According to rSCAN, AgNiIn2 intermetallic (P3m1) (remark: doubtful) has a ⟨v_F⟩ of 6.049 10⁵ m/s. When Kr (solid) is measured, the band gap is 11.6 eV (ionization to conduction band bottom). According to rVV10, Kr (Fm-3m) has a calculated bandgap energy of 6.77 eV. At the r²SCAN level, strontium gallium tantalum oxide (Sr2GaTaO6) (I4/m) shows a calculated bandgap energy of 4.56 eV. According to PBEsol, Zn3SnSi2O8 (C2/m) has a volume per atom of 12.5 Å³/atom. According to HLE16, AlPSnS (P3m1) has an orientationally averaged electronic relative permittivity ε_r,∞ of 6.184 and a directionally averaged long-wavelength refractive index of 2.487. At the r²SCAN level, hafnium palladium antimonide (HfPdSb) (P-62m) (under biaxial strain of +0.5% in the (0001) plane) shows a volume per atom of 19.5 Å³/atom. According to SCAN, Ag2CuAl3 (P4/mmm) (on the lattice of Rh2CuAl3) has a DOS near E_F (about ±0.2 eV) of 0.245 states/eV per atom. According to HSE06, Rh2Pt7 intermetallic (Fmmm) (at the lattice parameters of Co2Pt7) has a DOS near E_F (about ±0.2 eV) of 1.388 states/eV per atom. At the optB88-vdW level, C3H6N6O5 (P21/c) shows a calculated lowest direct bandgap of 2.098 eV. According to HSE12, La6Bi3PS2 (C2/m) has a volume per atom of 31.0 Å³/atom. At the LDA level, PdPbI6 (R-3m) (remark: without LO-TO splitting) shows a highest Γ-point phonon frequency of 191 1/cm. At the PET-OMat-S (machine-learned potential) level, V2Ni intermetallic (I4/mcm) shows an incompressibility of 192 GPa.